Relaxed structures from a DFT study of an O vacancy near the interface of orthorhombic HfO2(100) on amorphous Al2O3

They can include metastable forms and reference structures, such as a clean host or a free molecule. Learned potentials proposed many of the starting structures, and made any amorphous part.

A periodic cell (Al108Hf100O361, charge -2), relaxed in HSE06:
569
Lattice="11.312 11.2991 0 -11.2096 11.2991 0 0 0 24.4026" pbc="T T T"
O -7.658 8.149 0.118
O 3.603 8.138 0.089
O 7.505 8.637 0.096
O -3.773 8.656 0.111
O -6.771 10.73 0.091
O 4.477 10.726 0.078
O -5.029 12.887 0.09
O 6.211 12.886 0.128
O 1.423 14.707 0.147
O -4.116 15.251 0.05
O 7.131 15.251 0.063
O 1.379 3.392 0.16
O -2.676 6.089 0.171
O -6.532 15.764 0.229
O -2.611 17.378 0.16
O 4.716 15.763 0.252
O -1.227 10.049 0.355
O 10.038 10.043 0.377
O -0.181 6.462 0.526
O -9.449 10.96 0.522
O 1.806 10.954 0.531
O -2.264 13.476 0.486
O 8.956 13.467 0.472
O -0.118 17.759 0.522
Hf 4.128 6.363 1.046
Hf -4.864 11.069 0.954
Hf 6.35 11.076 1.004
Hf -9.32 12.957 1.133
Hf 1.936 12.966 1.117
Hf -2.367 15.526 1.15
Hf 4.182 17.661 1.065
Hf -2.456 4.232 1.156
Hf -0.216 8.34 1.214
Hf -0.151 19.621 1.223
Hf 1.049 5.055 1.416
Hf 3.24 9.678 1.444
Hf 1.119 16.36 1.424
Hf -3.735 7.19 1.517
Hf -8.018 9.698 1.466
Hf -5.692 14.324 1.461
Hf 5.514 14.301 1.501
Hf -3.67 18.48 1.497
Hf -1.358 11.921 1.556
Hf 9.866 11.918 1.557
O -7.451 13.102 1.812
O 3.778 13.089 1.811
O 1.542 8.509 2.037
O -3.114 10.913 1.962
O 8.126 10.903 1.975
O -0.669 3.99 2.057
O -0.601 15.324 2.092
O 1.589 19.867 2.077
O -5.357 6.159 2.23
O 5.912 6.155 2.225
O -1.832 7.886 2.42
O 5.07 10.129 2.429
O -1.777 19.195 2.402
O 0.416 1.136 2.484
O 2.798 5.601 2.508
O -6.176 10.188 2.457
O 0.487 12.452 2.484
O -3.908 14.693 2.549
O 2.842 16.943 2.521
O 7.316 14.679 2.559
O 3.859 7.92 2.672
O -7.401 7.975 2.722
O -5.169 12.509 2.677
O 6.03 12.475 2.749
O 1.622 3.368 2.766
O -2.93 5.629 2.787
O -0.704 10.202 2.791
O 1.692 14.691 2.753
O -2.864 16.937 2.777
O -0.676 21.533 2.845
O 0.397 6.297 3.121
O -4.17 8.514 3.109
O 7.112 8.5 3.097
O -8.606 10.889 3.133
O 0.455 17.665 3.116
O 2.637 10.789 3.167
O -1.821 13.035 3.23
O 9.401 13.054 3.217
O -6.328 15.217 3.225
O 4.904 15.245 3.234
Hf 2.123 7.354 3.743
Hf -2.467 9.627 3.7
Hf 8.782 9.605 3.707
Hf -6.869 11.93 3.714
Hf -0.161 2.87 3.763
Hf -0.046 14.162 3.802
Hf -4.623 16.387 3.843
Hf 2.179 18.691 3.779
Hf -4.706 5.094 3.854
Hf 4.289 11.849 3.857
Hf 5.33 8.54 4.042
Hf 3.063 4.053 4.111
Hf -1.407 6.337 4.088
Hf -5.933 8.62 4.09
Hf -10.452 10.838 4.101
Hf 0.797 10.771 4.116
Hf -3.665 13.114 4.069
Hf 7.545 13.099 4.078
Hf -1.341 17.609 4.08
Hf 3.086 15.366 4.155
O 0.897 8.742 4.58
O 7.708 11.049 4.642
O -3.623 11.055 4.593
O -8.044 13.298 4.626
O 3.209 13.343 4.642
O -1.293 4.302 4.662
O 5.426 6.536 4.7
O -5.813 6.597 4.696
O -1.257 15.585 4.655
O 1.004 20.104 4.653
O 0.148 1.275 5.111
O 2.405 5.794 5.116
O -2.089 8.065 5.076
O 4.771 10.232 5.059
O -6.586 10.365 5.107
O 0.294 12.525 5.119
O 2.471 17.127 5.131
O -2.007 19.356 5.068
O -4.295 14.813 5.169
O 6.963 14.809 5.172
O 3.516 8.075 5.29
O -1.081 10.338 5.31
O -5.437 12.599 5.347
O 1.297 3.527 5.382
O -3.204 5.795 5.362
O -7.708 8.101 5.362
O 5.81 12.562 5.411
O 1.331 14.838 5.372
O -3.149 17.093 5.357
O -0.872 21.61 5.419
O -0.195 6.55 5.822
O -4.67 8.83 5.816
O 6.624 8.78 5.791
O -9.184 11.048 5.835
O -2.381 13.306 5.812
O 8.851 13.316 5.827
O -6.902 15.573 5.847
O 4.418 15.627 5.832
O -0.136 17.822 5.824
Hf -2.551 4.058 6.383
Hf 4.188 6.363 6.389
Hf -0.251 8.681 6.355
Hf 6.462 10.808 6.38
Hf -4.769 10.863 6.367
Hf 2.127 12.658 6.357
Hf -9.276 13.079 6.386
Hf -2.5 15.351 6.388
Hf 4.276 17.653 6.394
Hf -0.237 19.863 6.384
Hf 3.117 9.747 6.562
Hf 0.946 5.13 6.706
Hf -3.493 7.401 6.695
Hf -8.007 9.662 6.733
Hf -1.207 11.905 6.694
Hf 9.979 11.897 6.708
Hf -5.745 14.162 6.729
Hf 1.028 16.355 6.732
Hf -3.474 18.666 6.704
Hf 5.523 14.19 6.753
O 6.042 6.219 7.246
O -0.731 3.951 7.29
O -5.191 6.263 7.257
O 1.547 8.434 7.257
O -2.975 10.784 7.291
O 8.274 10.769 7.305
O -7.45 12.996 7.291
O -0.716 15.28 7.316
O 1.584 19.864 7.296
O 3.803 13.222 7.409
O 0.455 1.104 7.714
O 2.736 5.617 7.697
O -1.733 7.951 7.746
O -3.972 14.7 7.746
O 2.799 16.968 7.691
O -1.722 19.226 7.746
O -6.213 10.175 7.782
O 4.999 10.182 7.774
O 0.506 12.49 7.763
O 7.308 14.712 7.758
O 1.605 3.356 8.024
O -2.822 5.66 7.956
O -7.364 7.934 7.982
O 3.902 7.896 7.955
O -0.65 10.183 7.978
O -5.087 12.445 8.006
O 6.175 12.449 8.019
O -2.799 16.945 7.976
O -0.601 21.449 8.01
O 1.566 14.841 8.182
O 2.625 10.949 8.28
O 7.147 8.49 8.442
O 0.438 17.607 8.447
O 0.401 6.222 8.461
O -4.089 8.485 8.454
O -8.562 10.765 8.499
O -1.846 13.045 8.464
O 9.427 13.043 8.48
O -6.314 15.247 8.49
O 4.979 15.328 8.5
Hf 2.127 7.357 8.95
Hf -0.198 2.847 9.015
Hf -4.641 5.159 8.987
Hf -2.434 9.685 9.027
Hf 8.819 9.671 9.043
Hf -6.832 11.878 9.018
Hf 4.426 11.899 8.971
Hf -0.154 14.164 9.037
Hf -4.616 16.435 8.987
Hf 2.174 18.644 8.977
Hf 0.817 10.828 9.25
Hf 3.083 4 9.332
Hf -1.403 6.381 9.318
Hf 5.34 8.559 9.338
Hf -10.432 10.762 9.278
Hf 3.153 15.279 9.347
Hf -1.357 17.664 9.331
Hf -5.882 8.548 9.383
Hf -3.631 13.141 9.388
Hf 7.626 13.147 9.403
O -5.888 6.523 9.832
O 5.348 6.505 9.814
O 0.952 8.8 9.863
O -8.018 13.258 9.92
O 1.002 20.067 9.918
O -1.225 4.343 9.981
O -3.575 11.118 9.955
O 7.702 11.12 9.962
O 3.254 13.257 9.964
O -1.176 15.662 10.013
O 2.442 5.721 10.221
O 2.508 17.018 10.226
O 0.199 1.192 10.279
O 0.232 12.511 10.32
O -4.227 14.878 10.339
O 7.05 14.89 10.337
O -1.991 8.107 10.39
O -1.946 19.392 10.393
O -3.212 5.872 10.518
O -6.53 10.31 10.49
O 4.71 10.32 10.457
O -3.193 17.164 10.521
O -7.741 8.041 10.643
O 3.511 8.045 10.618
O -0.986 10.405 10.57
O 10.278 10.386 10.602
O 1.306 3.467 10.685
O -5.494 12.637 10.68
O 5.78 12.643 10.677
O 1.379 14.76 10.784
O -4.526 8.862 11.01
O 6.72 8.862 10.992
O 2.112 10.89 11.111
O -2.362 13.335 11.15
O -0.176 6.61 11.159
O -9.159 10.888 11.184
O 8.908 13.33 11.153
O -6.873 15.537 11.212
O 4.407 15.54 11.236
O -0.136 17.897 11.18
Hf -9.333 12.864 11.484
Hf 1.933 12.866 11.512
Hf -2.658 4.15 11.618
Hf 4.086 6.27 11.583
Hf -0.236 8.729 11.584
Hf -2.618 15.454 11.625
Hf 4.143 17.565 11.603
Hf -0.19 20.009 11.619
Hf -4.761 10.827 11.667
Hf 6.489 10.821 11.653
Hf 0.805 5.045 11.854
Hf -3.411 7.396 11.932
Hf 0.849 16.338 11.901
Hf -3.38 18.696 11.924
Hf -7.876 9.519 12.087
Hf 3.377 9.523 12.063
Hf -1.226 11.927 12.126
Hf 10.029 11.909 12.131
Hf -5.887 14.039 12.169
Hf 5.374 14.031 12.181
O -5.37 6.794 12.34
O 5.879 6.789 12.331
O -0.844 4.105 12.629
O 2.36 5.905 12.704
O 1.495 8.511 12.744
O -2.857 10.645 12.659
O 8.393 10.639 12.662
O -7.805 13.266 12.723
O -0.811 15.4 12.657
O 2.42 17.205 12.723
O 3.463 13.259 12.751
O 1.546 19.806 12.77
O 0.404 1.631 12.896
O 0.455 12.922 12.929
O -4.128 14.696 12.941
O 7.142 14.691 12.938
O -2.945 5.693 13.072
O -1.608 8.071 13.079
O -0.194 10.315 13.057
O -2.907 16.996 13.072
O -1.57 19.362 13.095
O -0.153 21.609 13.088
O -6.062 9.792 13.173
O 5.183 9.79 13.152
O -5.104 12.234 13.171
O 6.157 12.224 13.167
O -7.45 7.699 13.409
O 3.801 7.699 13.389
O -3.886 8.225 13.814
O 7.358 8.225 13.807
O -1.856 1.949 13.885
Al -0.325 2.962 13.911
O 1.372 3.86 13.877
Al -5.642 7.766 13.873
Al 5.604 7.764 13.864
O -8.405 10.411 13.878
O 2.846 10.424 13.85
O -1.817 13.244 13.891
Al -0.284 14.256 13.931
O 1.418 15.161 13.898
Al 2.103 7.146 14.002
Al -2.606 9.486 14.03
Al 8.648 9.478 14.032
Al 2.161 18.445 14.021
Al 1.184 9.886 14.146
O -6.805 15.071 14.117
O 4.46 15.077 14.131
Al -8.326 14.176 14.153
Al 2.94 14.185 14.169
Al 1.239 21.183 14.162
Al -3.322 14.011 14.327
Al 7.951 14.012 14.324
O 0.316 6.349 14.426
O 0.365 17.644 14.434
Al -3.594 5.712 14.709
Al -1.125 7.33 14.683
Al -3.553 17.016 14.708
Al -1.076 18.626 14.697
O -5.34 6.059 14.79
O 5.908 6.06 14.782
Al -4.838 11.63 14.791
Al 6.43 11.629 14.788
Al -7.058 9.916 14.973
Al 4.196 9.926 14.95
Al 4.458 5.144 15.174
O 1.576 8.403 15.248
O -3.501 10.521 15.223
O 7.758 10.514 15.225
Al 4.517 16.449 15.185
O 2.751 5.803 15.329
O 2.805 17.104 15.345
O 1.624 19.697 15.269
O -3.182 4.118 15.391
Al 0.971 4.946 15.365
O -1.26 9.023 15.356
O -3.146 15.42 15.391
Al 1.018 16.244 15.38
O -1.214 20.315 15.37
O -6.007 8.494 15.469
O 5.24 8.498 15.457
O -4.248 13.107 15.466
O 7.028 13.103 15.459
O -8.879 13.4 15.53
O 2.392 13.406 15.545
O -0.484 3.845 15.56
O -10.493 10.943 15.608
O 0.765 10.945 15.595
O -0.441 15.147 15.574
O -2.364 6.577 15.703
O -2.321 17.872 15.708
O -6.209 11.286 15.777
O 5.05 11.288 15.764
O -8.031 9.909 16.498
Al -0.287 9.926 16.547
O 3.223 9.918 16.477
Al -9.566 12.203 16.488
Al 1.702 12.195 16.481
Al -1.912 3.96 16.634
Al -1.876 15.27 16.634
Al -0.237 21.221 16.555
O 4.422 4.866 16.929
Al 2.207 8.615 16.904
Al -3.084 10.266 16.916
Al 8.178 10.262 16.917
O 4.479 16.173 16.939
Al 2.256 19.914 16.922
Al -5.165 8.113 16.973
Al 6.084 8.115 16.962
Al 7.353 13.28 17.15
O 1.156 5.22 17.192
Al -3.918 13.281 17.156
O 1.208 16.52 17.201
O -2.213 2.308 17.266
O -3.432 8.595 17.292
O 7.818 8.594 17.293
O -2.171 13.614 17.259
Al 2.907 5.649 17.445
O -4.632 6.433 17.418
O 9.774 10.848 17.418
O -1.485 10.854 17.413
Al 2.96 16.95 17.45
O -4.594 17.735 17.411
Al -6.93 10.967 17.462
Al 4.332 10.965 17.451
Al -2.728 6.853 17.624
Al -2.688 18.156 17.634
O 0.457 1.376 17.738
O 3.087 7.367 17.737
O -3.945 11.591 17.725
O 7.314 11.59 17.719
O 0.514 12.679 17.725
O 0.722 9.145 17.775
O -8.428 11.948 17.831
O 2.832 11.938 17.829
O 3.135 18.666 17.752
O 0.771 20.445 17.789
O -5.931 9.386 17.903
O 5.32 9.388 17.895
O -4.795 14.506 17.883
O 6.475 14.51 17.861
Al -5.301 16.14 17.892
Al 5.967 16.138 17.899
O -2.282 5.061 17.963
O -2.252 16.362 17.966
O -0.976 7.148 18.224
Al -1.147 12.485 18.191
Al 10.107 12.473 18.218
O -0.927 18.442 18.23
Al 0.202 5.841 18.56
Al 0.257 17.142 18.568
O -6.176 11.591 18.988
O 5.083 11.591 18.983
Al -9.576 12.393 19.148
Al 1.685 12.389 19.14
O 3.095 5.338 19.27
Al 0.042 8.322 19.274
O 3.142 16.636 19.275
Al 0.09 19.621 19.282
Al -4.345 11.406 19.44
Al 6.916 11.413 19.434
O 1.207 6.985 19.452
O 1.255 18.285 19.466
Al -6.282 9.2 19.589
Al 4.981 9.211 19.585
O 1.663 2.848 19.719
O -3.31 6.781 19.714
Al 3.043 7.229 19.731
O -1.065 13.407 19.747
O 1.713 14.144 19.713
O -5.384 16.229 19.657
O 5.877 16.22 19.663
O -3.259 18.087 19.706
Al 3.093 18.526 19.74
O -1.113 2.124 19.76
O -0.452 4.74 19.767
O -6.291 7.461 19.85
O 4.971 7.47 19.842
O -8.057 9.18 19.818
O 3.204 9.181 19.814
O -0.407 16.029 19.757
Al -2.26 5.134 19.949
O 0.522 11.146 19.942
Al -2.212 16.432 19.941
O -10.737 11.153 19.955
O -2.479 11.475 19.99
O 8.799 11.488 19.97
O -1.476 8.873 20.119
O -1.425 20.178 20.121
Al 3.035 3.882 20.221
Al 3.085 15.178 20.221
O -3.184 3.701 20.307
Al -4.983 6.438 20.336
Al 6.278 6.448 20.326
O -4.868 9.983 20.341
O 6.397 9.993 20.34
O -4.443 12.924 20.346
O 6.823 12.927 20.341
O -6.785 14.131 20.312
O 4.474 14.129 20.317
O -3.129 14.993 20.298
Al 0.079 3.205 20.398
Al -6.784 12.379 20.429
Al 4.472 12.377 20.424
Al 0.125 14.495 20.385
O -8.467 11.858 20.491
O 2.79 11.857 20.485
Al -4.968 14.674 20.46
Al 6.291 14.672 20.488
Al -1.055 10.557 20.638
Al 10.209 10.559 20.648
Al -2.655 13.27 20.617
Al 8.607 13.28 20.622
Al -9.214 10.215 20.732
Al 2.043 10.214 20.723
O 0.816 8.914 20.95
O 0.865 20.22 20.957
Al -2.393 7.673 21.137
Al -2.339 18.976 21.136
O -1.982 5.974 21.566
O -1.93 17.273 21.556
O 3.018 7.154 21.775
O 3.069 18.457 21.787
O 2.501 4.288 21.914
O 5.025 11.607 21.945
O 2.551 15.588 21.911
O -3.559 8.686 22.025
O 7.706 8.696 22.018
O -6.233 11.602 21.95
O 0.21 2.758 22.103
O -4.878 6.227 22.07
Al -4.965 10.259 22.095
Al 6.298 10.271 22.1
O 0.256 14.052 22.09
O -4.818 17.537 22.06
O -5.011 14.81 22.271
O 6.247 14.79 22.294
O 0.461 6.335 22.432
Al 0.268 8.089 22.39
O -8.494 10.072 22.404
O 2.761 10.074 22.395
O -1.002 10.549 22.384
O 10.252 10.551 22.397
O -2.511 13.358 22.384
O 8.747 13.355 22.386
O 0.515 17.634 22.43
Al 0.323 19.39 22.395
O -5.991 8.86 22.537
O 5.271 8.864 22.523
Al 2.12 5.89 22.634
Al 2.174 17.188 22.638
Al -7.689 8.527 22.798
Al 3.573 8.529 22.775
Al 1.782 2.979 22.9
O -1.44 7.972 22.88
Al 1.826 14.28 22.891
O -1.387 19.27 22.875
Al -4.703 7.748 23.105
Al 6.561 7.757 23.096
Al -7.581 11.445 23.105
Al 3.675 11.448 23.096
Al -1.247 5.986 23.3
Al -1.189 17.285 23.288
Al -1.124 2.47 23.406
Al -2.459 9.556 23.39
Al 8.796 9.559 23.398
O -3.865 10.836 23.381
O 7.387 10.837 23.397
O -8.489 12.904 23.388
O 2.761 12.904 23.375
Al -3.949 13.787 23.381
Al -1.066 13.766 23.402
Al 7.322 13.767 23.425
Al -5.181 16.265 23.396
Al 6.068 16.251 23.411
O -1.268 4.213 23.781
O 0.81 8.914 23.81
Al 0.257 10.654 23.79
O -1.204 15.511 23.77
O 0.861 20.213 23.819
Al 0.301 21.954 23.804
O -0.165 1.11 24.225
O -0.099 12.407 24.208
O -5.38 6.657 24.319
O 5.886 6.658 24.31
O 2.416 5.812 24.355
O 2.475 17.12 24.358
